{"compound": "V4MnNi10", "space_group": "#71", "method": "r²SCAN", "largest atomic magnetic moment [μB]": 3.34, "magnetization [T]": 0.00, "unsigned degree of spin polarisation at E_F [%]": 0.00, "lowest energy among non-FM spin configurations, referenced to FM [meV per magnetic atom]": -118}
{"compound": "ScFe4Al8", "space_group": "#139", "method": "r²SCAN", "ρ_calc [g/cc]": 4.38, "formation energy with respect to competing phases [meV atom⁻¹]": -32, "cohesive energy of the solid [eV per atom]": 4.33, "D(E_F) [per eV per atom]": 0.44}
{"compound": "BaWF8", "space_group": "#14", "method": "r²SCAN", "ρ_calc [g/cc]": 5.21, "formation energy with respect to competing phases [meV atom⁻¹]": -33, "cohesive energy of the solid [eV per atom]": 5.02}
{"compound": "CaPtH6", "space_group": "#166", "method": "r²SCAN", "K_0 [GPa]": 45}